Simulation summary

Task: estimate the r2SCAN result for a Ti atom occupying a Hf lattice site next to a N atom occupying an O lattice site in HZO (No. 7) (polar orthorhombic phase, Hf and Zr in alternate (001) planes, charge +3, at a 3-fold site of O, C1 symmetry, local vibrational mode: the only one) (remark: its lab check passed, but had no case like this).
Answer: harmonic ¹⁴N → ¹⁵N isotope shift for the defect N atom -18.8 cm⁻¹

Task: estimate the r2SCAN result for C on S's site next to Se on S's site in 2H-MoS2 (P63/mmc) (2H polytype, at the measured lattice, charge 0, C3v symmetry, local vibrational mode: the 3rd highest of 3, mostly of atoms other than the defect's C, 2-fold degenerate, in a phonon gap) (remark: its lab check passed, but had no case like this).
Answer: Δω_harm (¹²C→¹³C at defect C) -0.2 cm⁻¹

Task: estimate the r2SCAN result for a N self-interstitial next to a N self-interstitial in aluminum nitride (charge +2, Cs symmetry, local vibrational mode: the highest of 4, shared by the defect's N and N).
Answer: ¹⁴N → ¹⁵N isotope shift of the harmonic frequency with both defect N atoms substituted -45.9 cm⁻¹ and Δω_harm (¹⁴N → ¹⁵N, one N at 1.34 Å from the defect N) -1.7 cm⁻¹

Q: What does r2SCAN give for a H interstitial defect next to a Si atom occupying an Y lattice site in bixbyite yttrium oxide (charge 0, C3 symmetry, local vibrational mode: the 3rd highest of 4, 2-fold degenerate) (remark: its lab check passed, but had no case like this; the structure may be metastable in r2SCAN)?
A: The harmonic vibrational frequency shift on substituting ³⁰Si for the defect's ²⁸Si is -11.6 cm⁻¹.

Task: estimate the r2SCAN result for a Si atom occupying a Ge lattice site next to a Hf atom occupying a Ge lattice site in quartz-type germanium dioxide (charge 0, C1 symmetry, local vibrational mode: the 2nd highest of 9, mainly a stretch of O-Si) (remark: its lab check passed, but had no case like this; may lie within the host's longitudinal optical band).
Answer: harmonic vibrational frequency shift on substituting ³⁰Si for the defect's ²⁸Si -4.4 cm⁻¹

Q: What does r2SCAN give for a Na atom occupying a Mg lattice site next to a B atom occupying a Mg lattice site in magnesium oxide (charge -1, Cs symmetry, local vibrational mode: the 3rd highest of 3) (remark: its lab check passed, but had no case like this; may lie within the host's longitudinal optical band)?
A: The Δω_harm (¹¹B→¹⁰B at defect B) is 17.1 cm⁻¹.

Task: estimate the r2SCAN result for a H interstitial defect next to a C atom occupying an As lattice site in aluminum arsenide (charge -2, C2v symmetry, local vibrational mode: the 12th highest of 14, in a phonon gap) (remark: its lab check passed, but had no case like this).
Answer: Δω_harm (¹²C→¹³C at defect C) -1.3 cm⁻¹

Q: What does r2SCAN give for N at a substitutional site next to B at a substitutional site in germanium (at the measured lattice, charge 0, C3v symmetry, local vibrational mode: the highest of 3, 2-fold degenerate)?
A: The Δω_harm (¹¹B→¹⁰B at defect B) is 27.7 cm⁻¹.

Q: What does r2SCAN give for a H interstitial defect next to the Hf vacancy in ferroelectric orthorhombic hafnium oxide (charge -1, C1 symmetry, local vibrational mode: the highest of 3, mainly a stretch of O-H)?
A: The deuterium isotopic shift Δν in the harmonic approximation (D substituted for the defect H) is -955.6 cm⁻¹, the harmonic H/D frequency ratio with the defect's H replaced by D is 1.374 and the harmonic isotopic shift on replacing ¹⁶O with ¹⁸O at a site 0.98 Å from the defect's H is -11.3 cm⁻¹.

Q: What does r2SCAN give for an O interstitial defect next to a P atom occupying a Ge lattice site in zincblende SiGe (an ordered alloy, charge +1, Cs symmetry, local vibrational mode: the 2nd highest of 7)?
A: The Δω_harm (¹⁶O → ¹⁸O at the defect O) is -9.9 cm⁻¹ and the isotopic shift Δν in the harmonic approximation (³⁰Si relative to ²⁸Si at a site 1.60 Å from the O of the defect) is -7.2 cm⁻¹.

Q: What does r2SCAN give for B on Ga's site next to Mn on Ga's site in wurtzite GaN (P63mc) (charge 0, C1 symmetry, local vibrational mode: the 4th highest of 9, mostly of atoms other than the defect's B, in a phonon gap) (remark: its lab check passed, but had no case like this)?
A: The Δω_harm (¹¹B→¹⁰B at defect B) is 0.7 cm⁻¹.

Task: estimate the r2SCAN result for a Si atom occupying a Ga lattice site next to an Al atom occupying a Ga lattice site in β-gallium oxide (charge +1, at a 6-fold site of Ga and a 4-fold site of Ga, Cs symmetry, local vibrational mode: the highest of 4, mainly a stretch of O-Si) (remark: its lab check passed, but had no case like this).
Answer: harmonic vibrational frequency shift on substituting ³⁰Si for the defect's ²⁸Si -10.5 cm⁻¹ and harmonic isotopic shift on replacing ¹⁶O with ¹⁸O at a site 1.65 Å from the defect's Si -17.8 cm⁻¹

Q: What does r2SCAN give for P on the In site next to an O atom occupying a P lattice site in indium phosphide (charge +1, C3v symmetry, local vibrational mode: the 5th highest of 7 found about its light atoms, in a phonon gap) (remark: its lab check passed, but had no case like this; further local modes may be missing)?
A: The Δω_harm (¹⁶O → ¹⁸O at the defect O) is -9.7 cm⁻¹.

Q: What does r2SCAN give for a C atom occupying an As lattice site next to a C atom occupying an As lattice site in cubic boron arsenide (charge 0, Cs symmetry, local vibrational mode: the 8th highest of 12 found about its light atoms, in a phonon gap) (remark: its lab check passed, but had no case like this; the structure may be metastable in r2SCAN; a nearby empty level may soften the modes too much; further local modes may be missing)?
A: The change in harmonic wavenumber when both of the defect's carbon-12 atoms are replaced by carbon-13 is -6.0 cm⁻¹.

Q: What does r2SCAN give for a H interstitial defect next to the In vacancy in CuAu-I ordered InGaAs₂ (No. 115) (In and Ga in alternate (001) planes (the real alloy is mostly random), charge -1, Cs symmetry, local vibrational mode: the 2nd highest of 3, a bend or wag of H across its bond to As) (remark: a nearby empty level may soften the modes too much)?
A: The deuterium isotopic shift Δν in the harmonic approximation (D substituted for the defect H) is -164.2 cm⁻¹ and the harmonic H/D frequency ratio with the defect's H replaced by D is 1.393.